Computed values

Q: What does r2SCAN meta-GGA give for the In_Fe defect in hexagonal Fe₃Sn (site fraction 1/18)?
A: The a is 5.578 angstrom, the c-axis lattice parameter is 4.372 angstrom, the average bond length at the dopant site (12 nearest neighbors) is 2.807 angstrom and the relative change in volume per atom is 3.971 %.

Q: What does DFT (PBEsol) give for the Pd_Ir defect in L12 VIr₃ (site fraction 1/24)?
A: The a is 3.795 angstrom, the average bond length at the dopant site (12 nearest neighbors) is 2.699 angstrom and the relative change in volume per atom is 0.084 %.